Calculated properties

rMGGAC predicts that 4H-SiC (shear strain of +3.6% between the [1-100] and [0001] directions) has an electron effective mass of 0.35 m0. Experiment gives unstrained SiC (4H, P63mc) an electron mass of 0.36 m_e (300 K). HSE06+BSE gives CSe2 in Pnma an E_B of the lowest-lying direct exciton of 2.240 eV. MACE-MPA-0 (machine-learned potential) predicts that intermetallic Sc2CoGa in P4/mmm has a heat of formation of -0.50 eV/atom. HSE06+D3 predicts that C4H5N3O2 in P1 (at a pressure of 4 GPa) has a calculated lowest direct band-gap energy E_dir of 2.991 eV and a hole effective mass (harmonic mean over directions) of 1.305 m0. PET-OMAD-S+D3(BJ) (machine-learned potential) predicts that Ag2HgGeS4 in I-42m has a heat of formation of -0.28 eV/atom. HSE12 predicts that Co2NiSi2 (cobalt nickel silicide) in R3m has a volume of 10.4 Å³/atom. r²SCAN predicts that La6BiSbO6 in Cm (remark: doubtful) has a hole effective mass (harmonic mean over directions) of 0.351 m0. OFR2 predicts that intermetallic Rh3PtCu4 in P2/m (at a pressure of 12 GPa) has a DOS within ~0.2 eV of E_F of 0.849 states/eV per atom. r²SCAN gives CuInSi2O6 in R3 (+1% biaxial strain in the (0001) plane) a volume of 9.9 Å³/atom. rev-vdW-DF2 gives Nb2Re2Se5Te3 in P3m1 (lattice parameters set to Pt2Re2Se5Te3 values) a mean nearest-neighbour (NN) spacing of 2.628 angstrom and a mean Nb-site bond distance (CN = 6) of 2.657 angstrom. GAM predicts that BaSrCrNbO6 in F-43m (spins antiparallel between neighbouring (111) planes) has a volume of 13.2 Å³/atom. r²SCAN predicts that NbNi3Ge2 in P63/mmc has a DOS within ~0.4 eV of E_F of 0.615 states/eV per atom. PET-OMAD-S (machine-learned potential) gives Ba2CdAs2 (barium cadmium arsenide) in Ibam (remark: without LO-TO splitting) a highest Γ-point phonon frequency of 178 1/cm. evGW0@r2SCAN gives Ag2HgSiS4 in Pmn21 (-1.5% (001) biaxial strain) a strong optical absorption onset E_onset at 10 μm⁻¹ of 3.041 eV, an optical reflectivity at a wavelength of 589 nm of 21.53 %, an index of refraction at 589 nm of 2.730, a k at 589 nm of 0.047, an index of refraction at 193 nm of 2.455 and a k at 193 nm of 1.460. LAK predicts that Ba4SbTe2I in I4/mmm has a hole effective mass (harmonic mean over directions) of 0.469 m0. PBEsol+SOC predicts that IrCo2NiSi4 in Pmmm has a DOS within ~0.2 eV of E_F of 0.528 states/eV per atom. MEAM (force field) predicts that intermetallic MnFe3Co3 in Fmm2 (+2.4% uniaxial deformation along [010], cell otherwise fixed) has a strain energy of 6.122 meV atom⁻¹ and a stress along the uniaxial loading direction (positive for tension) of 6.916 GPa. r²SCAN predicts that PbAg2GeO4 in I222 has a volume of 14.8 Å³/atom. GGA-PBEsol predicts that Na2In2S3Te in C2 has an electron effective mass of 0.24 m0. GGA-PBEsol gives intermetallic Ti6Mn5Al in Immm a DOS within ~0.4 eV of E_F of 1.043 states/eV per atom. HSE gives chalcopyrite AgGaS2 in I-42d a hole effective mass (harmonic mean over directions) of 0.566 m0. GGA-PBEsol predicts that B2 CoFe in Pm-3m has a length of lattice vector a of 2.800 angstrom, a theoretical density of 8.685 g/cm^3, a mean nearest-neighbour (NN) spacing of 2.425 angstrom, a smallest first-neighbour distance of cobalt of 2.425 angstrom and a first-shell Co bond distance (max.) of 2.425 angstrom. When it is measured, a = 2.855 Å (CsCl type (B2)) and the density is 8.23 g/cm³ (wairauite, calculated from X-ray cell). MACE-MPA-0 (machine-learned potential) predicts that intermetallic WMoRu5Ir in C2 has a heat of formation of -0.14 eV/atom. r²SCAN predicts that intermetallic Hf4Mn in Ibam (-1% (001) biaxial strain) has a DOS within ~0.2 eV of E_F of 0.971 states/eV per atom, a spin polarization around the Fermi energy of -9.21 % and a largest on-site spin moment of 1.689 Bohr magnetons.